Calculated properties

optB88-vdW//r2SCAN+rVV10 run on pristine W(110), tetraisopropoxohafnium adsorbed on a full inhibitor layer of bis(dimethylamino)dimethylsilane (bound by SiMe2(NMe2)2 → SiC4H12N* + C2H6N*; 1.3 per nm²), cell footprint 1.48 nm² (remark: not checked against measurements) finished: adsorption energy for molecular (undissociated) adsorption, negative if favourable = -1.21 eV